Calculated properties

- MgZn3Se4 (space group P-43m, No. 215), substitutional molybdenum impurity at the zinc site, an ordered alloy: DD-RSH-CAM distance from the Mo atom to its nearest neighbour, Se (charge +2) 2.44 Å, displacement of the Mo atom from the lattice site (charge +2) 0.01 Å, distance from the Mo atom to its nearest neighbour, Se (charge +1) 2.50 Å, displacement of the Mo atom from the lattice site (charge +1) 0.05 Å, distance from the Mo atom to its nearest neighbour, Se (charge 0) 2.56 Å, displacement of the Mo atom from the lattice site (charge 0) 0.17 Å